* In3Se4 (space group R-3m): r2SCAN-L density of states within about 0.2 eV of the Fermi level 0.164 states/eV per atom
* CaPt2AlGe (space group P4/nmm), (100)-oriented surface, 4.1 Å thick film: r²SCAN (remark: doubtful) density of states within about 0.2 eV of the Fermi level 0.377 states/eV per atom
* HfRhSi, (100) film, about 13 Å thick, with Nb for the outermost Hf: LDA density of states within about 0.2 eV of the Fermi level 0.737 states/eV per atom, spin polarisation near the Fermi level 0.16 %, largest spin moment on one atom 0.056 μB
* TaRu (space group Cmmm): HSEsol density of states within about 0.2 eV of the Fermi level 0.646 states/eV per atom, mean Fermi velocity 5.335 10⁵ m/s
* FePt2, (10-10) slab, thickness ~13 Å, Ru replacing the outermost Fe atoms: r²SCAN density of states within about 0.2 eV of the Fermi level 0.726 states/eV per atom, spin polarisation near the Fermi level -29.17 %, largest spin moment on one atom 3.433 μB
* La3Zn2Al (space group P4/mmm), (110)-oriented surface, 5.2 Å thick film: optB88-vdW (remark: doubtful) density of states within about 0.2 eV of the Fermi level 1.061 states/eV per atom
* Fe2CoB2 (space group P4/mbm), (101)-oriented surface, 7.6 Å thick film: BEEF-vdW density of states within about 0.2 eV of the Fermi level 0.899 states/eV per atom, spin polarisation near the Fermi level -34.54 %, largest spin moment on one atom 2.321 μB
* SrIn5 (space group Cmmm), (100)-oriented surface, 4.7 Å thick film: WC (remark: doubtful) density of states within about 0.2 eV of the Fermi level 0.651 states/eV per atom
* Ba2Au2Sn (space group Immm): HSEsol density of states within about 0.2 eV of the Fermi level 0.247 states/eV per atom
* V3Mo (space group Immm), (100) surface, 9.0 Å film: SOGGA density of states within about 0.2 eV of the Fermi level 1.476 states/eV per atom
* Zr4IrPt (space group P4/mcc), (101) surface, 6.3 Å film: r²SCAN density of states within about 0.2 eV of the Fermi level 1.005 states/eV per atom
* TiRh3, (111) film, about 13 Å thick, with Zn for the outermost Rh: r²SCAN density of states within about 0.2 eV of the Fermi level 0.608 states/eV per atom